Computed values

SiH2F adsorbed on Mo(110) was studied in rev-vdW-DF2, where its shortest Si–Mo bond length between adsorbate and surface equals 2.49 Å, its shortest H–Mo bond length between adsorbate and surface equals 1.86 Å, its intramolecular F–Si bond length of the adsorbed species equals 1.61 Å and its intramolecular Si–H bond length of the adsorbed species equals 1.75 Å.